zinc-blende InP (F-43m), Sc migration by the vacancy mechanism, path: the lowest for long-range travel, on In's site, paired with a vacancy of In, charge -3
functional: r2SCAN meta-GGA
remark: a rival form or path lies close; this method missed its lab check
energy barrier to migration with the cell volume changed hydrostatically by -1.5%: 1.603 eV
energy barrier to migration with the cell volume changed hydrostatically by +1.5%: 1.605 eV
migration energy at -2% biaxial strain in the (001) plane for the most favorable orientation: 1.466 eV
migration energy at +2% biaxial strain in the (001) plane for the most favorable orientation: 1.483 eV
minimum hopping barrier among orientations at ε = -1% under uniaxial stress σ ∥ [110]: 1.547 eV
minimum hopping barrier among orientations at ε = +1% under uniaxial stress σ ∥ [110]: 1.576 eV

CaF2 (Fm-3m), Ta migration by the interstitial mechanism, path: the lowest for long-range travel, charge +2
functional: r2SCAN meta-GGA
remark: the supercell may bias an open shell's anisotropy; a doubtful electronic state; not checked against measurements
energy barrier to migration with the cell volume changed hydrostatically by -1.5%: 3.110 eV
energy barrier to migration with the cell volume changed hydrostatically by +1.5%: 2.904 eV
migration energy at -2% biaxial strain in the (001) plane for the most favorable orientation: 3.045 eV
minimum hopping barrier among orientations at ε = -1% under uniaxial stress σ ∥ [110]: 2.978 eV
minimum hopping barrier among orientations at ε = +1% under uniaxial stress σ ∥ [110]: 2.943 eV

rutile germanium oxide (P4_2/mnm, no. 136), Ag_{i} diffusion, path: the lowest for long-range travel along one line, charge +1
functional: r2SCAN meta-GGA
remark: a rival form or path lies close; not checked against measurements
energy barrier to migration with the cell volume changed hydrostatically by -1.5%: 0.233 eV
energy barrier to migration with the cell volume changed hydrostatically by +1.5%: 0.157 eV
activation energy for migration under -2% biaxial strain in the (001) plane: 0.361 eV
activation energy for migration under +2% biaxial strain in the (001) plane: 0.148 eV
minimum hopping barrier among orientations at ε = -1% under uniaxial stress σ ∥ [100]: 0.183 eV
minimum hopping barrier among orientations at ε = +1% under uniaxial stress σ ∥ [100]: 0.158 eV